Computed values

InGaZnO4 in the amorphous state, Ga atom (bonded to 4 O and 1 H; to 4 O without the defect; 1.80 Å from the defect) at interstitial H (charge -1; as H on metal; nearest metals Zn at 1.7 Å, Ga at 1.8 Å, Zn at 2.7 Å, Ga at 2.9 Å and Zn at 3.0 Å) by r²SCAN (remark: not checked against measurements; a learned potential made the glass; usually not the lowest form at this charge; without the cell's charged background, about 0.2 eV higher per unit of positive charge; with the core hole its sign may differ) -> initial-state chemical shift of the Ga 1s binding energy from its mean in the defect-free film -0.09 eV, initial-state Ga 1s core-level shift (CLS) from the same atom's binding energy in the pristine structure -0.26 eV